Computed values

Formula	Symmetry	Functional	Result
CoNSiY	P4/nmm	r2SCAN	mean Bader charge (Y) 1.96 e; mean Bader charge (Co) -0.75 e; mean Bader charge (Si) 0.95 e; mean Bader charge (N) -2.16 e
C14 LuTc2	-	r2SCAN	formation energy -0.28 eV/atom
FLa6NSn2	Fm-3m	r2SCAN+rVV10	bulk modulus 69 GPa
CaCo4O8	C2/m	r2SCAN+U	formation energy -1.40 eV/atom
AgBr3Cu	C2/c	r2SCAN+U+rVV10	mean Bader charge (Ag) 0.61 e; mean Bader charge (Cu) 0.62 e; mean Bader charge (Br) -0.41 e
Ba2CaSr3Te6	C2/m	r2SCAN+rVV10	electrons per atom (filled shells, Ba 5p) 6.0; band centre from the valence band top (filled shells, Ba 5p) -12.59 eV; electrons per atom (filled shells, Te 5s) 1.8; band centre from the valence band top (filled shells, Te 5s) -9.61 eV; electrons per atom (filled shells, Te 5p) 5.4; band centre from the valence band top (filled shells, Te 5p) -1.23 eV
Ac2HgIr	R-3m	r2SCAN	states at Fermi level with spin-orbit coupling 0.88 per eV per atom
Sr4Ca3Pt2	C2/m	r2SCAN	shear modulus 8.4 GPa; Young's modulus 22.3 GPa; Poisson ratio 0.33; density 4.25 g/cm³; hydrostatic bulk modulus 20.7 GPa; universal anisotropy index 1.3
Nb5Fe4Si4	I4/m	r2SCAN	states at the Fermi level per eV per atom of its element (Nb 4d) 0.56; states at the Fermi level per eV per atom of its element (Fe 3d) 0.53; states at the Fermi level per eV per atom of its element (Si 3p) 0.11
Ba4SbP2	I-42d	r2SCAN+rVV10	electrons per atom (filled shells, P 3p) 4.8; band centre from the Fermi level (filled shells, P 3p) -0.74 eV
Na2(OH)Cl	P21/m	r2SCAN	formation energy -1.70 eV/atom
Co6Ge6Yb	P6/mmm	r2SCAN	states at Fermi level with spin-orbit coupling 0.71 per eV per atom